Simulation summary

compound  case  method  remark  equilibrium charge state at any Fermi energy within the band gap of bixbyite-phase In$_2$O$_3$ [e]
interstitial hydrogen close to the interface of amorphous Al$_2$O$_3$ with the (001) face of In$_2$O$_3$ in the bixbyite structure  2.6 Å into the bixbyite In2O3 from interface 2, bonded to 1 O at charge +1, bonded to 1 Al + 1 In at charge -1  TASK  one site in one model; shallow levels aren't counted  1